First-principles data

crystal, case, theory, energy relative to the unstrained cell [meV/atom], "mean in-plane stress, positive in tension [GPa]"
2H-ZnSe, ε_biax = +1% in the (0001) plane, PET-MAD-S 1.6 (machine-learned potential), 1.713, 1.194